First-principles data

- CrPd6In (P4/mmm), neutral Pd-on-In antisite, 32-atom cell, from the pure elements: PET-OMat-S (machine-learned potential) defect formation energy 1.7 eV
- Al5 Co2 Ni1 Ru2(010) surface (#38), 8.1 Å thick: MACE-MPA-0 (machine-learned potential) surface energy 2.2 J/m²
- Ce2 Co5 Fe12 (#166), neutral Va_{Fe} (9-fold site), periodic cell with 38 atoms: r²SCAN (remark: doubtful) density of states within about 0.4 eV of the Fermi level 0.995 states/eV per atom, spin polarisation near the Fermi level -68.09 %, net spin moment of the cell 72.78 μB, largest spin moment on one atom 2.867 μB
- ordered AlSb0.5P0.5 (#115): HSE06 shear modulus (Hill average) 40.50 GPa, Young's modulus (Hill average) 102.0 GPa, energy of mixing from AlP and AlSb in the F-43m structure 78.37 meV/atom, Poisson's ratio (Hill average) 0.260, longitudinal speed of sound in a polycrystal 5.978 km/s, transverse speed of sound in a polycrystal 3.406 km/s